formula, space group, functional, result
LaPdGa6, P4/mmm, r2SCAN, states at the Fermi level per eV per atom of its element (La 5d) 0.40; states at the Fermi level per eV per atom of its element (La 4f) 0.14; states at the Fermi level per eV per atom of its element (Pd 4d) 0.11; states at the Fermi level per eV per atom of its element (Ga 4s) 0.063; states at the Fermi level per eV per atom of its element (Ga 4p) 0.21
Mg2Pd6Te, "P-62m, No. 189", r2SCAN, "electrons per atom (filled shells, Pd 4d) 9.5; band centre from the Fermi level (filled shells, Pd 4d) -2.61 eV; electrons per atom (filled shells, Te 5s) 1.7; band centre from the Fermi level (filled shells, Te 5s) -12.43 eV; electrons per atom (filled shells, Te 5p) 4.0; band centre from the Fermi level (filled shells, Te 5p) -5.16 eV"